Simulation summary

When Pd₂Ni₂GeSi (P6̄m2) is calculated with BLYP, the density of electronic states g(E) within roughly 0.2 eV on either side of the Fermi level is 0.557 states/eV per atom.
We ran DFT-PBE on half-Heusler ZrPdSn (+1.5% biaxial strain in (111), no Poisson relaxation) and found that its mean nearest-neighbor separation is 2.775 angstrom, its shortest Sn–neighbor distance in the first coordination shell is 2.779 angstrom and its maximum distance from Sn to its first-shell neighbors is 2.800 angstrom.